{"compound": "LiGaO2", "space_group": "Imma", "method": "DFT-PBEsol", "mass density [g/cm^3]": 5.288, "average nearest-neighbour interatomic distance [Å]": 1.991, "lattice parameter a [Å]": 5.698, "lattice parameter b [Å]": 8.409, "cell length c [Å]": 5.697, "experimental value": "LiGaO2 (orthorhombic, point group mm2, Pna21): density = 4.187 g/cm³ (single crystal)"}
{"compound": "S4TaTi", "space_group": "P-6m2, hexagonal", "method": "PBE+D3(BJ)", "mass density [g/cm^3]": 5.323, "average nearest-neighbour interatomic distance [Å]": 2.447, "lattice parameter a [Å]": 3.302, "cell length c [Å]": 11.80, "mean bond length between the Ti site and its 6 nearest neighbours [Å]": 2.426}
{"compound": "N2VW", "space_group": "Imm2, orthorhombic", "method": "DFT-PBEsol", "mass density [g/cm^3]": 11.80, "average nearest-neighbour interatomic distance [Å]": 2.108, "lattice parameter a [Å]": 2.801, "lattice parameter b [Å]": 5.469, "cell length c [Å]": 4.829, "mean bond length between the W site and its 6 nearest neighbours [Å]": 2.115}
{"compound": "CoNi", "space_group": "Pm-3m, cubic", "method": "DFT-PBEsol", "mass density [g/cm^3]": 9.278, "average nearest-neighbour interatomic distance [Å]": 2.391, "lattice parameter a [Å]": 2.761, "minimum distance from Ni to any other atom [Å]": 2.391}
{"compound": "MgO4SnZn2", "space_group": "Cm, monoclinic", "method": "DFT-PBEsol", "mass density [g/cm^3]": 5.362, "average nearest-neighbour interatomic distance [Å]": 1.998, "lattice parameter a [Å]": 12.26, "lattice parameter b [Å]": 3.357, "cell length c [Å]": 5.462, "angle between the a and c axes of the conventional cell [deg]": 111.4}
{"compound": "sodium bismuth sulfide", "space_group": "Fdd2, orthorhombic", "method": "DFT-PBE", "mass density [g/cm^3]": 5.011, "average nearest-neighbour interatomic distance [Å]": 2.732, "lattice parameter a [Å]": 8.135, "lattice parameter b [Å]": 11.82, "cell length c [Å]": 8.162, "minimum distance from Bi to any other atom [Å]": 2.684}
{"compound": "Al2LuO6Sc", "space_group": "P-3m1, trigonal", "method": "DFT-PBE", "mass density [g/cm^3]": 5.519, "average nearest-neighbour interatomic distance [Å]": 1.937, "lattice parameter a [Å]": 3.324, "cell length c [Å]": 11.63, "mean bond length between the Lu site and its 6 nearest neighbours [Å]": 2.215}
{"compound": "SnSi3Ge4", "space_group": "I-42m", "method": "DFT-r2SCAN", "mass density [g/cm^3]": 4.468, "average nearest-neighbour interatomic distance [Å]": 2.434, "lattice parameter a [Å]": 5.685, "cell length c [Å]": 22.70}
{"compound": "GaInTe3", "space_group": "P63/mmc, hexagonal", "method": "DFT-r2SCAN", "mass density [g/cm^3]": 5.840, "average nearest-neighbour interatomic distance [Å]": 2.836, "lattice parameter a [Å]": 4.553, "cell length c [Å]": 17.97, "average distance from the Te site to its first coordination shell [Å]": 2.917}
{"compound": "GaN", "space_group": "P-6m2", "system": "at 10 GPa", "method": "DFT-PBEsol", "mass density [g/cm^3]": 7.318, "average nearest-neighbour interatomic distance [Å]": 2.123, "minimum distance from Ga to any other atom [Å]": 2.123, "experimental value": "GaN (wurtzite, P63mc) at ambient pressure: density = 6.1 g/cm³ (300 K)"}
{"compound": "ZnGeAs2", "space_group": "Pna21", "method": "DFT-PBE", "mass density [g/cm^3]": 5.085, "average nearest-neighbour interatomic distance [Å]": 2.468, "lattice parameter a [Å]": 6.975, "lattice parameter b [Å]": 8.096, "cell length c [Å]": 6.658, "mean bond length between the As site and its 4 nearest neighbours [Å]": 2.481, "experimental value": "ZnGeAs2 (I-42d): density = 5.26 g/cm³ (298 K, pycnometry)"}
{"compound": "L21 MnNi2Sn", "system": "-2% uniaxial strain along [110]", "method": "DFT-PBEsol", "mass density [g/cm^3]": 9.150, "average nearest-neighbour interatomic distance [Å]": 2.572, "shortest center-to-vertex distance in the Mn coordination polyhedron [Å]": 2.570, "longest Mn bond length in the first coordination shell [Å]": 2.590, "average Poisson strain [%]": 0.880}